Computed values

compound & space group & case & method & mean outward relaxation of the nearest neighbours around the defect [angstrom] & maximum atomic displacement in the host lattice [angstrom] \\
\hline
TiMn3 & P3m1 & neutral Mn-on-Ti antisite (next to 12 Mn and 4 Ti), 36-atom cell & DFT-PBEsol & -0.021 & 0.052 \\
SnNi₈La₃ & Cm, monoclinic & neutral Sn-on-Ni antisite (site 3 of 4), 36-atom simulation cell & DFT-r2SCAN & 0.099 & 0.224 \\
In₇P₆As & C2, monoclinic & neutral vacant In site (site 1 of 4), 28-atom simulation cell & DFT-r2SCAN & -0.251 & 0.410 \\
ordered GaP₀.₃₇₅As₀.₆₂₅ & P2, monoclinic & neutral vacant As site (site 2 of 3), 32-atom simulation cell & DFT-r2SCAN & -0.216 & 0.733 \\
Pb7STe6 & P-1 & neutral Pb vacancy (site 2 of 4), 28-atom cell & DFT-r2SCAN & -0.023 & 0.208 \\
AlMn₃Sc₂ & R3̄m, rhombohedral & neutral vacant Al site, 24-atom simulation cell & DFT-r2SCAN & -0.010 & 0.082 \\
SrTiPt2Al & I-4m2 & neutral Al vacancy, 25-atom cell & DFT-r2SCAN & 0.128 & 0.131 \\
MoW₂SiC₄ & P3m1, trigonal & neutral Si-on-Mo antisite, 32-atom simulation cell & DFT-r2SCAN & -0.219 & 0.239 \\